DFT results

Crystal  Space group  System  Theory  Result
PdSe2I6  P-1  scheme: MBD-FI, parts: chains  HSE06+TS  TS-corrected HSE06 chain–chain binding energy E<sub>bind</sub> 119 meV/Å
VSe  P6<sub>3</sub>/mmc  -  r2SCAN+rVV10  shear modulus of elasticity 53 GPa; Young modulus 132 GPa